{"compound": "m-phase HfO2(001) contacted on both sides by Ti3AlC(001)", "system": "Ti atom (bonded to 1 O at 1.94 Å, 1 C at 2.09 Å and 4 Al at 2.75 to 3.05 Å; in the electrode's outer plane) in a stack", "method": "r²SCAN", "remark": "one small model of the interface; the stack's own moments are left out", "q_Bader(Ti) in the ground state [e]": 1.19}
{"compound": "NiSi", "space_group": "Pnma, no. 62", "system": "Ti-on-Ni substitution", "method": "r²SCAN", "Ti Bader charge [e]": 1.26, "local magnetic moment on Ti [Bohr magnetons]": 0.0, "relaxation volume [Å³]": 8.9, "shortest Ti-Si interatomic distance [angstrom]": 2.41, "shortest Ti-Ni interatomic distance [angstrom]": 2.56}